Simulation summary

Task: estimate the r²SCAN result for W substituting for Ni at the Σ3 (112)[1-10] symmetric tilt grain boundary in CsCl-type NiAl (4.98 solute atoms per nm²).
Answer: shortest W-Al contact 2.46 Å, shortest W-Ni contact 2.77 Å, q_Bader(W solute) -2.75 e and additional expansion perpendicular to the boundary plane vs. the clean boundary 0.26 Å